DFT results

When TiVBi (space group I4/mmm) is calculated with r2SCAN+rVV10, the mean Bader basin volume (Ti) is 13.3 Å³, the mean Bader basin volume (V) is 16.0 Å³ and the mean Bader basin volume (Bi) is 35.7 Å³.
When CeHICl (space group P6₃mc) is calculated with r2SCAN+rVV10, the mean Bader basin volume (Ce) is 19.6 Å³, the mean Bader basin volume (H) is 8.4 Å³, the mean Bader basin volume (I) is 42.5 Å³ and the mean Bader basin volume (Cl) is 31.0 Å³.
We ran r2SCAN+U on K2BaFeO4 (space group I-4) and found that its mean Bader basin volume (K) is 19.6 Å³, its mean Bader basin volume (Ba) is 25.6 Å³, its mean Bader basin volume (Fe) is 10.3 Å³ and its mean Bader basin volume (O) is 17.5 Å³.
We ran r²SCAN on La₄RhPd₃ (space group Pmm2) and found that its mean Bader basin volume (La) is 23.1 Å³, its mean Bader basin volume (Rh) is 26.6 Å³ and its mean Bader basin volume (Pd) is 27.3 Å³.
When Nb₂Mn₄Zn₃C₃ (space group C2/c) is calculated with r²SCAN, the mean Bader basin volume (Nb) is 14.3 Å³, the mean Bader basin volume (Mn) is 10.2 Å³, the mean Bader basin volume (Zn) is 15.1 Å³ and the mean Bader basin volume (C) is 10.0 Å³.
When La2Co (space group C2/m) is calculated with r²SCAN, the mean Bader basin volume (La) is 32.0 Å³ and the mean Bader basin volume (Co) is 21.8 Å³.
We ran r2SCAN+rVV10 on AuSn₂Te (space group R3̄m) and found that its mean Bader basin volume (Au) is 26.2 Å³, its mean Bader basin volume (Sn) is 22.3 Å³ and its mean Bader basin volume (Te) is 33.8 Å³.
We ran r2SCAN+U on Cu₂VO₃(PO₄) (space group Cm) and found that its mean Bader basin volume (Cu) is 10.5 Å³, its mean Bader basin volume (V) is 7.2 Å³, its mean Bader basin volume (P) is 2.8 Å³ and its mean Bader basin volume (O) is 14.3 Å³.